Computed values

We ran PBEsol on phosphorus-site antimony (Sb_P) (site 2 of 4) in ordered In0.25Ga0.75P0.75As0.25 (Cm) (site fraction 1/12) (remark: doubtful: it relaxed to a cell whose proportions differ from the given one's by over 8%) and found that its substitution energy E_sub is 0.82 eV. We ran r²SCAN+rVV10 on tin-site titanium (Ti_Sn) in O4SnSr2 (Cmce) (site fraction 1/4) and found that its substitution energy E_sub is -4.78 eV. We ran r²SCAN+SOC on copper-site scandium (Sc_Cu) (site 2 of 2) in kesterite Cu2GeTe4Zn (site fraction 1/8) (remark: doubtful: it includes the strain energy of another functional's geometry) and found that its substitution energy E_sub is -1.24 eV. When copper-site lead (Pb_Cu) in ordered CuGa0.5Al0.5Te2 (I-42m) (site fraction 1/8) is calculated with r²SCAN (remark: doubtful), the substitution energy E_sub is 1.39 eV. We ran r²SCAN on nitrogen-site carbon (C_N) (site 6 of 8) in N2ScY (Pmm2) (site fraction 1/16) and found that its substitution energy E_sub is 4.11 eV. When tellurium-site phosphorus (P_Te) (3-fold site) in Bi2GeTe4 (R-3m) (site fraction 1/16) is calculated with LDA (remark: doubtful: it includes the strain energy of another functional's geometry), the substitution energy E_sub is 0.96 eV. When arsenic-site sulfur (S_As) (site 2 of 6) in As6GaIn6P (Cm) (site fraction 1/18) is calculated with HSE06 (remark: doubtful), the substitution energy E_sub is 0.25 eV. When aluminum-site magnesium (Mg_Al) (site 1 of 3) in ordered Ga0.25Al0.75Sb (Cc) (site fraction 1/12) is calculated with r²SCAN+SOC (remark: doubtful: it includes the strain energy of another functional's geometry), the substitution energy E_sub is 0.34 eV. We ran PBEsol on tungsten-site titanium (Ti_W) in β-BW (site fraction 1/14) and found that its substitution energy E_sub is -2.05 eV. We ran PBEsol on tantalum-site niobium (Nb_Ta) (4-fold site) in SiTa3 (P1) (site fraction 1/24) (remark: doubtful: it relaxed to a cell whose proportions differ from the given one's by over 8%) and found that its substitution energy E_sub is -0.05 eV. When I substituting for Te (site 1 of 3) in Hg6SSe2Te3 (P1) (1 in 9) is calculated with MS-B86bl (remark: doubtful: it includes the strain energy of another functional's geometry), the substitution energy E_sub is 0.21 eV. When magnesium-site zirconium (Zr_Mg) (4-fold site) in Mg2Mo3O8 (P6_3mc) (site fraction 1/4) is calculated with HSE06 (remark: doubtful: it includes the strain energy of another functional's geometry), the substitution energy E_sub is -0.05 eV. When selenium-site bismuth (Bi_Se) (next to 3 Pd) in a sheet of PdSe3Sn (site fraction 1/12) is calculated with LDA (remark: doubtful: it includes the strain energy of another functional's geometry), the substitution energy E_sub is 0.53 eV. We ran MACE-MPA-0 (machine-learned potential) on antimony-site tantalum (Ta_Sb) (next to 6 Se) in Sb2Se2Te (R3m) (site fraction 1/14) (remark: doubtful: it includes the strain energy of another functional's geometry) and found that its substitution energy E_sub is -0.65 eV. We ran BEEF-vdW on gallium-site cadmium (Cd_Ga) in CrGaPt6 (P4/mmm) (site fraction 1/4) (remark: doubtful: it includes the strain energy of another functional's geometry) and found that its substitution energy E_sub is 0.82 eV. We ran PBEsol on Sr substituting for Ta in Ba2LaTaO6 (R-3) (1 in 4) and found that its substitution energy E_sub is 9.17 eV. We ran PBEsol on Li substituting for Ag in Ca2Ag (I4/mmm) (1 in 9) and found that its substitution energy E_sub is 0.64 eV. When strontium-site zirconium (Zr_Sr) in AgPdSi2Sr (I-4m2) (site fraction 1/5) is calculated with PET-OMAD-S (machine-learned potential), the substitution energy E_sub is 0.18 eV. We ran r²SCAN on tellurium-site bismuth (Bi_Te) in Ga2SeTe2 (Cm) (site fraction 1/14) and found that its substitution energy E_sub is 1.48 eV. When copper-site manganese (Mn_Cu) (site 1 of 2) in enargite-type Cu3PS4 (site fraction 1/12) is calculated with r²SCAN, the substitution energy E_sub is -0.01 eV. When silicon-site carbon (C_Si) in HfSiW (Pnma) (site fraction 1/8) is calculated with r²SCAN, the substitution energy E_sub is 2.14 eV. We ran MACE-MPA-0 (machine-learned potential) on W substituting for Hf in CrHfCN (P4/mmm) (1 in 8) and found that its substitution energy E_sub is 1.62 eV. We ran r²SCAN+D3(BJ)-ATM on Ge substituting for Si in Ag2ZnSiS4 (Pmn21) (1 in 4) and found that its substitution energy E_sub is 1.06 eV. We ran WC on zinc-site cadmium (Cd_Zn) in BaLaSi2Zn2 (P-3m1) (site fraction 1/8) (remark: doubtful: it includes the strain energy of another functional's geometry) and found that its substitution energy E_sub is 0.28 eV. When Ta substituting for V in TiV2Pt9 (P4/mmm) (1 in 8) is calculated with PBEsol, the substitution energy E_sub is -0.87 eV. We ran WC on Se substituting for Br in KHBr2 (I4/mcm) (1 in 16) and found that its substitution energy E_sub is 2.76 eV. When nitrogen-site phosphorus (P_N) (site 1 of 4) in ordered In0.25Al0.75N (P2_1) (site fraction 1/16) is calculated with PBEsol, the substitution energy E_sub is 2.75 eV. When Br substituting for Se (site 3 of 4) in W2RuSe4 (P-1) (1 in 16) is calculated with r²SCAN, the substitution energy E_sub is 0.65 eV. When tantalum-site zirconium (Zr_Ta) (site 1 of 2) in 6R-Se2Ta (site fraction 1/8) is calculated with HSE06 (remark: doubtful: it includes the strain energy of another functional's geometry), the substitution energy E_sub is -1.65 eV. When sulfur-site iodine (I_S) in S2Sn (Fd-3m) (site fraction 1/32) is calculated with LDA (remark: doubtful), the substitution energy E_sub is -0.05 eV. When Nb substituting for Ti in TiMnGa4 (P4/mmm) (1 in 4) is calculated with SevenNet-l3i5 (machine-learned potential), the substitution energy E_sub is 0.60 eV. We ran PBEsol on oxygen-site bromine (Br_O) (2-fold site) in YC3O6H3 (R3m) (site fraction 1/12) and found that its substitution energy E_sub is 5.06 eV.